Computed values

formula & symmetry & case & theory & remark & energy relative to the unstrained cell [meV/atom] & mean in-plane stress, positive in tension [GPa] \\
\hline
PtAgCuAl & Pmmm & (001) biaxial strain, ε = -1.6% & EAM (force field) & doubtful: it relaxed to a cell whose proportions differ from the given one's by over 8% & 3.652 & -2.549 \\